Calculated properties

With DFT (r2SCAN), we obtain for the copper magnesium oxide CuMg4O5 in I4/mmm an incompressibility of 173 GPa.

Calculations on VP2O7 in P21 with r2SCAN+U yield an incompressibility of 71 GPa.

Calculations on Co2TiGa intermetallic in I4/mmm with DFT (r2SCAN) yield an incompressibility of 176 GPa.

Calculations on the zirconium titanium chromium germanide ZrTiCr2Ge2 in P-62m with DFT (r2SCAN) yield an incompressibility of 123 GPa.

With DFT (r2SCAN), we obtain for the vanadium manganese carbide V3Mn2C2 in I4/mmm an incompressibility of 172 GPa.

Calculations on the potassium sodium technetium oxide KNaTc2O6 in Fm-3m with DFT (r2SCAN) yield an incompressibility of 207 GPa.

With r2SCAN+U, we obtain for Cs2MnF5 in P4/mmm an incompressibility of 23 GPa.

Calculations on ScZrO2N in Ibca with r2SCAN+rVV10 yield an incompressibility of 199 GPa.

Calculations on the copper cadmium oxide CuCd4O5 in I4/m with r2SCAN+U yield an incompressibility of 150 GPa.

With DFT (r2SCAN), we obtain for PtHg intermetallic in C2/m an incompressibility of 114 GPa.

With r2SCAN+rVV10, we obtain for Mg4Si2O7F2 in Imm2 an incompressibility of 59 GPa.

Calculations on the tungsten molybdenum manganese carbide W2Mo9MnC6 in Cm with DFT (r2SCAN) yield an incompressibility of 291 GPa.

Calculations on the cadmium bismuth arsenide CdBiAs in I2_12_12_1 with r2SCAN+rVV10 yield an incompressibility of 36 GPa.

With DFT (r2SCAN), we obtain for Fe2Co intermetallic in P4/mmm an incompressibility of 195 GPa.

With DFT (r2SCAN), we obtain for TiTaMn6 intermetallic in Pmm2 an incompressibility of 96 GPa.

With r2SCAN+rVV10, we obtain for the copper zinc aluminum telluride CuZn2AlTe4 in I-42m an incompressibility of 55 GPa.

With r2SCAN+rVV10, we obtain for NbMn2 in Fd-3m an incompressibility of 100 GPa.

Calculations on the manganese nickel gallium arsenide Mn2Ni2GaAs in P2_1/m with DFT (r2SCAN) yield an incompressibility of 119 GPa.

With DFT (r2SCAN), we obtain for Sc2WNiOs4B2 in P4/mbm an incompressibility of 275 GPa.

With DFT (r2SCAN), we obtain for cubic PrH3 an incompressibility of 87 GPa.

Calculations on the magnesium manganese vanadium oxide MgMnVO4 in Imma with r2SCAN+U yield an incompressibility of 162 GPa.

With r2SCAN+D4, we obtain for LaIBr in R3m an incompressibility of 17 GPa.

With DFT (r2SCAN), we obtain for Co7Rh intermetallic in Fm-3m an incompressibility of 205 GPa.

With DFT (PBEsol), we obtain for YFe in Pnma an incompressibility of 87 GPa.

Calculations on TaOI2Cl in C2/m with r2SCAN+rVV10 yield an incompressibility of 26 GPa.

With DFT (r2SCAN), we obtain for MnCo7Ga3Al3 intermetallic in R3 an incompressibility of 165 GPa.

Calculations on TiNbAsSe in Pmc2_1 with DFT (PBEsol) yield an incompressibility of 138 GPa.

With DFT (r2SCAN), we obtain for Ca3Fe2B4C4AsP in Aea2 an incompressibility of 109 GPa.

With r2SCAN+rVV10, we obtain for needle-like SrHfSe3 an incompressibility of 66 GPa.

With DFT (r2SCAN), we obtain for the lanthanum zirconium technetium oxide La8Zr5Tc3O28 in R-3m an incompressibility of 176 GPa.

Calculations on the hafnium iridium boride Hf2Ir6B in Fm-3m with DFT (r2SCAN) yield an incompressibility of 300 GPa.

With r2SCAN+rVV10, we obtain for the magnesium tin sulfide Mg2SnS4 in I-42d an incompressibility of 48 GPa.